double perovskite Sr$_{2}$CeIrO$_{6}$ | r²SCAN | volume magnetization μ$_{0M}$ 0.083 T | spin polarization P at the Fermi energy -100 %
hexagonal Sc$_{3}$Ru$_{2}$PdIn$_{3}$ (space group P$\bar{6}$2m) | r²SCAN | n(In 5s) per atom summed over filled states 1.2 | mean energy of the filled indium 5s states measured from the Fermi level -6.00 eV | n(In 5p) per atom summed over filled states 2.2 | mean energy of the filled indium 5p states measured from the Fermi level -2.74 eV